At the optB88-vdW//rev-vdW-DF2 level, Al(CH₃)₂Cl on iPr-amd-precovered Al/Ni-terminated NiAl(110) (1.2 iPr-amd/nm²) (1.64 nm² cell, iPr-amd: N,N'-diisopropylacetamidinate) (remark: the same calculation in rev-vdW-DF2 missed its lab check on clean surfaces; the clean surface's cell may differ in width) shows a shift in adsorption energy vs. the clean surface (positive if weaker) of 0.27 eV. At the optB88-vdW//rev-vdW-DF2 level, the Ru(0001) surface step H₂O(a) → OH(a) + H(a) (1.9 MeCp/nm² preadsorbed) (supercell area of 1.59 nm²) (remark: the same calculation in rev-vdW-DF2 missed its lab check on clean surfaces' barriers) shows a barrier height from the adsorbed reactant to the transition state of 0.68 eV and a reverse E_a relative to isolated adsorbed products of 1.30 eV. At the PBEsol (partly with r2SCAN force constants) + T-matrix level, interstitial Cr in 4H-SiC (P63mc) (4H polytype, charge +1, 1 unpaired electron) (remark: not checked against measurements; the defect's scattering is probably a little low; a charged defect's resonance can depend on the cell's size; leaves out scattering by the defect's spin or reorientation) shows a lowest-lying phonon scattering resonance frequency, phase-shift derived, sharp or broad of 8.9 THz. At the HSE06 on r2SCAN geometries level, a Zn atom (bonded to 4 O at 1.98 to 2.04 Å) in a-InZnO (In:Zn = 1:3) (pristine, quenched model 6) (remark: such values missed their lab check; a learned potential made the glass) shows a ⁶⁷Zn C_Q of 17.8 MHz. According to r2SCAN+rVV10, a single Zn adatom on Ag(100) has a nearest-neighbor Ag distance at the saddle point of the minimum-barrier hop of 2.57 Å, an elevation above the unadsorbed surface's outermost atom at the activated state of the easiest hop of 2.13 Å, a net atomic charge from Bader analysis at the saddle of the easiest hop of 0.13 e and a magnitude of the adatom's Hirshfeld spin moment at the transition state of the lowest-barrier hop of 0.00 μ_B. At the DD-RSH-CAM level, a Bi substitutional on P in InAlP₂ (P4̄m2, #115) shows a maximum stable charge state of 1 e and a lowest stable charge state of 0.00 e. At the r²SCAN level, a •N≡Si2Al dangling bond with an added F, near the interface of Si₃N₄ on polar-face Al₀.₂₅Ga₀.₇₅N (1.1 Å deep in a-Si₃N₄ beyond interface no. 1 (metal-polar Al₀.₂₅Ga₀.₇₅N(0001))) (remark: one site in one model; the carrier is trapped on other atoms nearby; the site was built around H, so may be tight; a lower structure may be missing; a nearby site is lower; a lower state of another sort isn't counted; not checked against measurements) shows a F binding energy (positive if bound) relative to interstitial F 4.7 Å into amorphous Si₃N₄, Fermi level at the VBM of Al₀.₂₅Ga₀.₇₅N of -0.30 eV. At the r2SCAN+rVV10 level, a surface O atom (bonded to 2 Zn, and to W of the adsorbate; level with the adsorbate-free surface's top heavy atom) beside the adsorbed product of the step WF5* → WF4* + F* (earlier: WF6 dissociates at its bond to F) on clean wurtzite ZnO(101̄0) (surface concentration Γ = 0.75 nm⁻²) (remark: the product may have lower forms) shows a shortest O–Zn bond length of 1.97 Å, a max. O-Zn bond distance of 2.04 Å and a length of the O-W bond to the adsorbed species of 1.91 Å.